Simulation summary

r²SCAN+rVV10 predicts that ytterbium zinc antimonide (YbZn$_2$Sb$_2$) (P-3m1) has a partial DOS of Yb 5d states at E$_F$ per eV and Yb atom of 0.12, a partial DOS of Yb 4f states at E$_F$ per eV and Yb atom of 0.64, a partial DOS of Zn 3d states at E$_F$ per eV and Zn atom of 0.004, a partial DOS of Sb 5s states at E$_F$ per eV and Sb atom of 0.006 and a partial DOS of Sb 5p states at E$_F$ per eV and Sb atom of 0.11.
r2SCAN gives VFeRh$_2$ intermetallic (P4/mmm) a volume dependence of the magnetic moment, ∂ln m/∂ln V of 1.38 and a bulk modulus of 213 GPa.
r2SCAN predicts that Ru$_3$PtAl$_4$ intermetallic (Pmmm) has a Ru 4d orbital occupancy per atom of 7.7, a band center ε_4d − E$_F$ of occupied Ru states of -2.07 eV, a Pt 5d orbital occupancy per atom of 9.0, a band center ε_5d − E$_F$ of occupied Pt states of -4.12 eV, an Al 3p orbital occupancy per atom of 2.0 and a band center ε_3p − E$_F$ of occupied Al states of -3.99 eV.
r2SCAN predicts that lanthanum silicide (LaSi$_2$) (C2/m) has a d$_{NN}$(Si–Si) of 2.40 Å and a distance between the nearest lanthanum and silicon atoms of 3.12 Å.
r2SCAN predicts that Ag2Sc2PuS6 (C2/m) has a zz component of the Ag electric-field-gradient tensor in its principal axis system of -9.77 ×10²¹ V/m², an EFG asymmetry (Ag) of 0.51, a zz component of the Sc electric-field-gradient tensor in its principal axis system of 1.05 ×10²¹ V/m², an EFG asymmetry (Sc) of 0.44, an unsigned quadrupole coupling constant (QCC) of Sc of 5.58 MHz and a highest-frequency Sc NQR line of 1.17 MHz.
r2SCAN predicts that manganese cobalt boride (Mn$_2$Co$_{21}$B$_6$) (Fm-3m) has a volume dependence of the magnetic moment, ∂ln m/∂ln V of 1.41 and a bulk modulus of 203 GPa.
r²SCAN+rVV10 gives Cs2PbCe2Se6 (C2/m) an E$_{form}$ of -1.58 eV atom⁻¹.
r²SCAN+rVV10 predicts that cesium lanthanum silver sulfide (CsLa$_2$AgS$_4$) (Cmcm) has an n-type DOS effective mass of 1.1 m0, a N$_C$ (300 K) of 3.1e+19 per cm³, an energy offset of the second conduction band from the first of 0.00 eV, a m$_h$ of 2.0 m0, a hole DOS effective mass of 3.3 m0 and a N$_v$ at 300 K of 1.5e+20 per cm³.
r2SCAN predicts that scandium manganese carbide (ScMnC) (C2/m) has a partial DOS of Sc 3d states at E$_F$ per eV and Sc atom of 0.40, a partial DOS of Mn 3d states at E$_F$ per eV and Mn atom of 0.65 and a partial DOS of C 2p states at E$_F$ per eV and C atom of 0.14.
As measured, CaSiO3 (wollastonite, P-1) has a longitudinal speed of sound of 7.48 km/s, a transverse speed of sound of 4.26 km/s and a Debye temperature of 594 K (from elastic constants). r2SCAN predicts that CaSiO$_3$ (C2/c) has a B/G of 1.82, a longitudinal speed of sound of 6.71 km/s, a transverse elastic wave velocity v$_t$ of 3.78 km/s, an average elastic wave velocity v$_m$ of 4.20 km/s, a θ$_D$ of 539 K and a κ$_{min}$ of 1.5 W m-1 K-1.
r2SCAN gives YAg$_4$Al$_2$ intermetallic (I4/mmm) a plasma energy ħω_p of 4.80 eV, a root mean square (RMS) electron velocity on the Fermi surface of 6.47 ×10⁵ m/s, a figure of merit ρ$_{0λ}$ of 15.2 ×10⁻¹⁶ Ω m², a lowest plasma frequency ω$_p$ of 4.42 eV, a largest intraband plasma frequency of 4.99 eV and a resistivity scaling figure of merit ρλ for the best axis of 14.5 ×10⁻¹⁶ Ω m².
r²SCAN+rVV10 shifted to the HSE06 gap predicts that C$_8$H$_{12}$CuN$_6$O$_8$ (P2$_1$/c) has a direct absorption onset at α = 1 μm⁻¹ of 4.40 eV, a calculated absorption onset energy minus bandgap of 0.03 eV, a direct absorption onset at α = 10 μm⁻¹ of 5.59 eV, a direct absorption coefficient at 589 nm of 0.00 per μm and a photovoltaic efficiency limit of a 0.5 μm film from direct optical transitions of 0.0 %.